Computed values

Within rev-vdW-DF2//r2SCAN+rVV10, benzaldehyde adsorbed on Si(100)-(2×1), with one Cl on each dimer atom (coverage 0.85 × 10¹⁴ cm⁻², molecular state) (remark: not checked against measurements; at best metastable, as a reacted form is lower in r2SCAN+rVV10) is found to have an adsorption energy (negative if bound) of -0.36 eV.
P(NMe2)3 adsorbed on α-cristobalite SiO2(101) with 4.9 single silanols per nm² (coverage 0.61 × 10¹⁴ cm⁻², molecular state) was studied in r2SCAN+rVV10 (remark: this method missed its lab check), where its adsorption energy (negative if bound) equals -0.99 eV.